Relaxed structures from a DFT study of a free-standing 2.06 nm thick (0001) film of Pd2Al3 (P-3m1); 20 atomic layers, both faces Al-terminated and cut 1.02 Å above the next Pd layer

They can include metastable forms, forms that only their symmetry keeps from distorting, and reference structures, such as a clean host or a free molecule. Many lattices were held, and may come from another functional.

A film (12 Al and 8 Pd atoms), relaxed in PBEsol:
20
Lattice="4.2184 0 0 2.1092 3.6533 0 0 0 34.1" pbc="T T F"
Al 2.109 1.218 7.605
Pd 4.218 2.436 8.491
Al 0 0 9.234
Pd 2.109 1.218 10.173
Al 4.218 2.436 11.123
Al 2.109 1.218 12.664
Pd 4.218 2.436 13.673
Al 0 0 14.488
Pd 2.109 1.218 15.271
Al 4.218 2.436 16.303
Al 2.109 1.218 17.797
Pd 4.218 2.436 18.829
Al 0 0 19.612
Pd 2.109 1.218 20.427
Al 4.218 2.436 21.436
Al 2.109 1.218 22.977
Pd 4.218 2.436 23.927
Al 0 0 24.866
Pd 2.109 1.218 25.609
Al 4.218 2.436 26.495

A film (12 Al and 8 Pd atoms), relaxed in r2SCAN:
20
Lattice="4.2184 0 0 2.1092 3.6533 0 0 0 34.1" pbc="T T F"
Al 2.109 1.218 7.59
Pd 4.218 2.436 8.458
Al 0 0 9.197
Pd 2.109 1.218 10.162
Al 4.218 2.436 11.103
Al 2.109 1.218 12.648
Pd 4.218 2.436 13.656
Al 0 0 14.476
Pd 2.109 1.218 15.276
Al 4.218 2.436 16.298
Al 2.109 1.218 17.802
Pd 4.218 2.436 18.824
Al 0 0 19.624
Pd 2.109 1.218 20.444
Al 4.218 2.436 21.452
Al 2.109 1.218 22.997
Pd 4.218 2.436 23.938
Al 0 0 24.903
Pd 2.109 1.218 25.642
Al 4.218 2.436 26.51
